1. LiInSiO4 olivine: HSE06 calculated least direct gap 5.12 eV, calculated band gap with spin-orbit coupling 5.10 eV, density 4.59 g/cm³, energy above competing phases -8 meV/atom
2. Na2SiSe3 (space group Cmc21): HSE06 calculated least direct gap 3.37 eV
3. CsSmCdSe3 (space group No. 63): HSE06 (remark: 4f levels left out) calculated least direct gap 3.01 eV [lab value: band gap = 2.47 eV (single crystal, (010) face)]
4. Cu2MgGeTe4 (space group No. 121): HSE06 calculated least direct gap 0.92 eV
5. CuAlTeSe (space group No. 9): HSE06 calculated least direct gap 2.17 eV, calculated band gap with spin-orbit coupling 2.06 eV
6. Bi2TiO5 (space group No. 36): HSEsol calculated least direct gap 3.87 eV, calculated band gap with spin-orbit coupling 3.61 eV, density 7.50 g/cm³, energy above competing phases 20 meV/atom
7. In4SnSe8 (space group No. 81): HSE06 calculated least direct gap 1.56 eV, calculated band gap with spin-orbit coupling 1.45 eV
8. La6MoO12 (space group No. 148): HSE06 calculated least direct gap 3.75 eV